First-principles data

Cd2O4Pb (space group Pbam)
functional: Boltzmann equation in r2SCAN
average lattice thermal conductivity at 300 K from the Boltzmann transport equation with r2SCAN: 4.87 W m⁻¹ K⁻¹

thallium gallium telluride (TlGaTe2) (space group I4/mcm)
functional: hybrid DFT (HSE06)
calculated E_g: 0.9 eV
experiment: band gap 1.2 eV (indirect)

samarium niobate (SmNbO4) (space group P2/c)
functional: r2SCAN, Reuss's bound at 300 K
B_R (300 K, r2SCAN): 152.7 GPa

Ga4Li5 (space group P-3m1)
functional: DFT (r2SCAN)
electron-phonon resistivity at 300 K: 13 μΩ-cm